Simulation summary

NiAg₂Cu₄ in Cm, no. 8
functional: LDA
DOS near EF (about ±0.4 eV): 0.449 states/eV per atom

Zr₅Te₆ in P3̄m1, no. 164
functional: SOGGA11
DOS near EF (about ±0.4 eV): 0.616 states/eV per atom

Ba₄PdAg₃ in Pmm2, no. 25, substitutional In impurity at the Pd site (InPd), sublattice concentration 1/4
functional: r2SCAN+D3(BJ)-ATM
DOS near EF (about ±0.4 eV): 0.691 states/eV per atom

HfPt₉Zn₂ in P4/mmm, no. 123
functional: r2SCAN
DOS near EF (about ±0.4 eV): 0.654 states/eV per atom